First-principles data

Formula, Space group, System, Method, Result, measured
Na₃AuSe₂, R-3c, -, r2SCAN+rVV10, density 4.65 g/cm^3; formation energy with respect to competing phases -32 meV atom⁻¹; cohesive energy 3.10 eV per atom, -
Cr3MnGa2, P4/mmm, -, r2SCAN, density 6.94 g/cm^3; formation energy with respect to competing phases 68 meV atom⁻¹; cohesive energy 3.29 eV per atom; density of states at the Fermi level 0.45 per eV per atom, -
BiHgO₃, R-3c, -, r2SCAN, density 10.25 g/cm^3; cohesive energy 3.00 eV per atom; density of states at the Fermi level 0.29 per eV per atom, -
ZrAu₂, I4/mmm, -, r2SCAN, density 14.32 g/cm^3; formation energy with respect to competing phases -36 meV atom⁻¹; cohesive energy 4.79 eV per atom; density of states at the Fermi level 0.34 per eV per atom, -
ScAl(BO₃)₂, R-3, -, r2SCAN+rVV10, density 3.56 g/cm^3; formation energy with respect to competing phases -3 meV atom⁻¹; cohesive energy 6.91 eV per atom, -
YBiTe₃, R3m, -, r2SCAN+rVV10, density 6.52 g/cm^3; formation energy with respect to competing phases 26 meV atom⁻¹; cohesive energy 3.81 eV per atom, "YBiTe3 (Bi2Te2S type, R-3m): density = 6.78 g/cm³ (directly measured density)"
beta-lithium beryllium silicate, -, -, r2SCAN+rVV10, density 2.74 g/cm^3; formation energy with respect to competing phases -37 meV atom⁻¹; cohesive energy 5.79 eV per atom, density = 2.69 g/cm³ (liberite)
BiSeBr, Pnma, -, r2SCAN+rVV10, density 6.81 g/cm^3; formation energy with respect to competing phases -23 meV atom⁻¹; cohesive energy 2.85 eV per atom, "density = 6.94 g/cm³ (298 K, X-ray)"
Dy₂Ni₃Si₅, Ibam, -, r2SCAN, density 7.20 g/cm^3; formation energy with respect to competing phases -17 meV atom⁻¹; density of states at the Fermi level 0.24 per eV per atom, -
Cs₂HfO₃, Cmcm, -, r2SCAN, density 6.33 g/cm^3; formation energy with respect to competing phases -74 meV atom⁻¹; cohesive energy 5.41 eV per atom, -
Th2Zn17-type Sm₂Fe₁₅Al₂, -, -, r2SCAN, density 7.34 g/cm^3; formation energy with respect to competing phases 84 meV atom⁻¹; density of states at the Fermi level 0.69 per eV per atom, -
CuCdAlTe₃, I-42d, -, r2SCAN, density 5.44 g/cm^3; formation energy with respect to competing phases 14 meV atom⁻¹; cohesive energy 3.02 eV per atom, -
Sc16CrGe15O56, R-3m, -, r2SCAN, density 5.16 g/cm^3; formation energy with respect to competing phases 7 meV atom⁻¹; cohesive energy 6.02 eV per atom, -
DyGaAl, P-6m2, -, r2SCAN, density 7.08 g/cm^3; formation energy with respect to competing phases 19 meV atom⁻¹; density of states at the Fermi level 0.34 per eV per atom, -
La₃As₂Se, Immm, -, r2SCAN, density 6.09 g/cm^3; formation energy with respect to competing phases -5 meV atom⁻¹; cohesive energy 5.38 eV per atom; density of states at the Fermi level 0.31 per eV per atom, -
AgAl₃As₂Te₂, Pm, -, r2SCAN+rVV10, density 4.71 g/cm^3; formation energy with respect to competing phases 73 meV atom⁻¹; cohesive energy 3.61 eV per atom, -
YCuTe₂, P2/m, -, r2SCAN, density 6.03 g/cm^3; formation energy with respect to competing phases 24 meV atom⁻¹; cohesive energy 4.21 eV per atom, -
Ru₅ZnSi₄, P4/mmm, -, r2SCAN, density 9.03 g/cm^3; formation energy with respect to competing phases 5 meV atom⁻¹; cohesive energy 5.74 eV per atom; density of states at the Fermi level 0.31 per eV per atom, -
La₃Te₄, I-43d, -, r2SCAN+rVV10, density 6.84 g/cm^3; formation energy with respect to competing phases 1 meV atom⁻¹; cohesive energy 5.11 eV per atom; density of states at the Fermi level 0.89 per eV per atom, -
Pu₂Ni₃Si, P6₃/mmc, -, r2SCAN, density 12.66 g/cm^3; formation energy with respect to competing phases -29 meV atom⁻¹; cohesive energy 4.69 eV per atom; density of states at the Fermi level 0.84 per eV per atom, -
HfMnSi₂, P1, spin polarisation off, r2SCAN, density 8.58 g/cm^3; cohesive energy 5.24 eV per atom; density of states at the Fermi level 0.681 per eV per atom, -
HfTi₄N₄, C2/m, -, r2SCAN+rVV10, density 7.16 g/cm^3; formation energy with respect to competing phases 52 meV atom⁻¹; cohesive energy 6.89 eV per atom; density of states at the Fermi level 0.56 per eV per atom, -
CsHoTe₂, R-3m, spin polarisation off, r2SCAN+rVV10, density 5.99 g/cm^3, -
MgTiN₂, R-3m, -, r2SCAN+rVV10, density 4.28 g/cm^3; formation energy with respect to competing phases -126 meV atom⁻¹; cohesive energy 5.71 eV per atom, -
BaCa7Zn24O32, P1, no spin, B3LYP, density 4.73 g/cm^3, -
La₃SiBr₃, Pm-3m, -, r2SCAN+rVV10, density 5.05 g/cm^3; formation energy with respect to competing phases 63 meV atom⁻¹; cohesive energy 4.79 eV per atom; density of states at the Fermi level 0.40 per eV per atom, -
Pd₂AuBi, P4/mmm, -, r2SCAN+rVV10, density 14.24 g/cm^3; formation energy with respect to competing phases 102 meV atom⁻¹; cohesive energy 3.93 eV per atom; density of states at the Fermi level 0.71 per eV per atom, -
Pd₅S₂, C2/c, -, r2SCAN, density 9.28 g/cm^3; formation energy with respect to competing phases 59 meV atom⁻¹; cohesive energy 4.01 eV per atom; density of states at the Fermi level 0.54 per eV per atom, -
Ca2CdSb2, Pnma, -, r2SCAN+rVV10, density 4.95 g/cm^3; formation energy with respect to competing phases -36 meV atom⁻¹; cohesive energy 3.23 eV per atom, -
K₂Cu₅Te₅, Cmcm, -, r2SCAN, density 5.53 g/cm^3; formation energy with respect to competing phases -3 meV atom⁻¹; cohesive energy 3.15 eV per atom; density of states at the Fermi level 0.19 per eV per atom, -
c-sodium tetraselenophosphate, -, -, r2SCAN+rVV10, density 3.64 g/cm^3; formation energy with respect to competing phases -24 meV atom⁻¹; cohesive energy 3.12 eV per atom, -
Ta₂Te, P4/nmm, -, r2SCAN, density 12.21 g/cm^3; formation energy with respect to competing phases 24 meV atom⁻¹; cohesive energy 6.31 eV per atom; density of states at the Fermi level 0.83 per eV per atom, -